Formula  Case  Functional  Remark  Result
reaction Ta((CH3)3CN)(NH3)* → Ta((CH3)3CN)* + NH3* on N-terminated ε-TaN(10-11)  -  optB88-vdW//rev-vdW-DF2  this method puts whole depositions too far uphill  ΔEr (each adsorbed species calculated separately) -0.34 eV
CH₃N(CH₂)CH₂(ads) → CH₃N(CH)CH₂(ads) + H(ads) on the Mo(110) surface  -  RPBE//rev-vdW-DF2  not checked against measurements  ΔEr (each adsorbed species calculated separately) -0.35 eV
Al₂O₃(0001) (α phase, bare surface)  etch step HBr(g) → Br (on 1 Al) + H (on 1 O) (HBr splitting its H-Br bond, starting over Al and O), A = 1.37 nm² per surface cell  ωB97M-V//r2SCAN+rVV10  not checked against measurements  E(product) − E(separated reactants) -2.06 eV; reaction energy of the same dissociation from separated reactants to the lowest-energy product found (bonding may differ from the equation) -2.21 eV
amorphous SiO₂ surface bearing 4.1 OH groups per nm²  reaction [C4H10O2Si]H* + MoCl5 → [C4H10O2Si]MoCl4* + HCl at a full inhibitor layer of butyltrihydroxysilane (bound by Si(nBu)(OH)3 + H* → SiC4H11O2* + H2O; 2.8 per nm²), slab cell with a surface area of 1.45 nm²  r2SCAN+rVV10  not checked against measurements; one patch of a glass that a learned potential made; the separated products may be too high; the slab has a lower form  energy of the separated products relative to the separated reactants -0.23 eV